Computed values

- orthorhombic MnFe14Al [No. 65], (110) slab: r²SCAN surface energy 2.47 J/m²